When an O vacancy with added S near the interface of amorphous La2O3 on amorphous SiO2 (1.8 Å into the amorphous La2O3 from interface 1) is calculated with r²SCAN (remark: one site in one model; the defect moves or rebonds away from this site; includes a wider rearrangement of the stack; an unsure charge correction; its depth differs with its charge; the same calculation in HSE06 missed its lab check), the thermodynamic transition level ε(+2/0) relative to the valence band maximum of amorphous La2O3 is 1.59 eV.